We ran HSEsol on neutral Hf on the Ir site in Hf3Ir2Au3 in P-62m (24 atoms/cell) (remark: doubtful) and found that its electronic density of states near the Fermi level (within about 0.4 eV) is 0.425 states/eV per atom.